DFT results

Li8OBr3Cl3 (R-3m) was studied in r2SCAN meta-GGA, where its average electron effective mass equals 0.54 m0.
K3NpO2F5 (I41/amd) was studied in r²SCAN+U, where its zz component of the O electric-field-gradient tensor in its principal axis system equals 3.31 ×10²¹ V/m², its EFG asymmetry parameter η at the O site equals 0.18, its unsigned quadrupole coupling constant (QCC) of O equals 2.05 MHz and its highest ν$_{NQR}$(O) equals 0.612 MHz.
Within r2SCAN meta-GGA, orthorhombic Rh$_{5}$Sn$_{3}$ (Cmmm, No. 65) is found to have a calculated band gap with SOC of 0.00 eV.
Within HSE06 hybrid DFT, triclinic F$_{8}$H$_{2}$KNp (P$\bar{1}$, No. 2) is found to have a calculated bandgap energy of 3.66 eV.